First-principles data

formula & space group & case & method & remark & result & observed \\
\hline
SnSi2 & I41/amd & (100) surface, 4.1 Å film, hydrogen-capped & RPBE & - & ionization energy 4.59 eV & - \\
ordered Ga$_{0.75}$Al$_{0.25}$P$_{0.5}$As$_{0.5}$ & Cm & - & PBEsol & - & energy of formation -0.38 eV/atom & - \\
CaBr$_2$ & - & slab model of the (001) surface, thickness of about 11 Å, with substitution of the outermost Ca by Sr & HSE06 & - & calculated band gap 5.09 eV & - \\
ordered PbHf$_{0.5}$Ti$_{0.5}$O$_3$ & Pmm2 & neutral oxygen monovacancy (next to 1 Hf and 1 Ti), 40-atom supercell, referenced to the pure elements & SevenNet-0 (machine-learned potential) & - & defect formation energy 5.09 eV & - \\
Pb5SSe4 & I4/mmm & (110) surface, 6.1 Å film & PBEsol & - & electron affinity 3.23 eV & - \\
La$_3$Sc & - & slab model of the (0001) surface, thickness ≈ 8 Å & AM05 & - & density of states within about 0.2 eV of the Fermi level 1.952 states/eV per atom & - \\
InGaS3 & P1 & Sn substituting for In (4-fold site), 1 in 6 & r2SCAN & doubtful: it includes the strain energy of another functional's geometry & substitution energy 1.48 eV & - \\
Ga$_2$AlP$_2$As(11$\bar{2}$0) slab & P3m1 & film thickness 5.9 Å & SevenNet-l3i5 (machine-learned potential) & - & surface energy 0.76 J/m2 & - \\
Si7C & P-4m2 & neutral C vacancy, 32-atom cell, C-rich & PET-OMAD-S (machine-learned potential) & - & defect formation energy 0.70 eV & - \\
GeSiN2O & Cm & - & PBE & - & volume 13.2 Å³/atom & - \\
β-PbO & - & - & PBE+D3(BJ) & - & energy of formation -1.12 eV/atom & formation enthalpy -218 kJ/mol, or -1.13 eV/atom (298 K, yellow form) \\
HfTiN(100) slab & Cmmm & film thickness 7.0 Å & SevenNet-0 (machine-learned potential) & - & surface energy 1.72 J/m2 & - \\
Mo$_5$B$_2$Si & Fmmm & - & r2SCAN & - & density of states within about 0.4 eV of the Fermi level 0.585 states/eV per atom & - \\
In2Ga2PAs3 & Pmm2 & neutral In-on-P antisite, 32-atom cell, from the pure elements & PET-MAD-S 1.6 (machine-learned potential) & - & defect formation energy 2.39 eV & - \\
NiCuAl & P3m1 & neutral aluminum antisite on the nickel site, 27-atom supercell & WC & - & density of states within about 0.4 eV of the Fermi level 0.533 states/eV per atom & - \\
AgInTe$_2$ & R3m & silver-site copper, 1 out of 7 & MACE-MPA-0 (machine-learned potential) & - & substitution energy -0.03 eV & - \\